Simulation summary

With r²SCAN, we obtain for the (100) Li4Sc3Zr7Co8Cu3Sn6Sb4 surface in Cm, no. 8 (no spin) (remark: may be polar) an E_surf of 1.47 J/m^2.
Calculations on La2HfN3 in P4/nmm, no. 129 with r²SCAN yield an E_surf for the lowest-energy termination of the most easily formed face of 1.12 J/m^2 and a Φ (lowest-energy face, lowest-energy termination) of 2.46 eV.